{"compound": "NbN", "space_group": "P-6m2, hexagonal", "system": "C trapped at a vacancy of Nb", "method": "RPBE on rescaled r2SCAN geometries", "remark": "not checked against measurements", "common logarithm of the vacancy content per matrix atom that puts half of the C in C–vacancy complexes at 100 °C": -27.1, "common logarithm of the vacancy content per matrix atom that puts half of the C in C–vacancy complexes at 400 °C": -15.1, "common logarithm of the vacancy content per matrix atom that puts half of the C in C–vacancy complexes at 800 °C": -9.6}